Calculated properties

| compound | symmetry | theory | remark | highest optical phonon frequency at Γ [cm^-1] |
|---|---|---|---|---|
| tetragonal Ti₃NbGe₂ | No. 107 | DFT-HSE06 | without LO-TO splitting | 385 |